DFT results

triclinic SrAu2SnSe3S [P1, no. 1]
functional: DFT-HSE06
remark: doubtful: it includes the strain energy of another functional's geometry
ΔH_mix relative to SrAu2SnSe4 (I222) and SrAu2SnS4 (I222): -3.090 meV atom⁻¹

monoclinic SrAu2SnSe2S2 [C2, no. 5]
functional: r²SCANh
remark: doubtful: it includes the strain energy of another functional's geometry
ΔH_mix relative to SrAu2SnSe4 (I222) and SrAu2SnS4 (I222): -1.241 meV atom⁻¹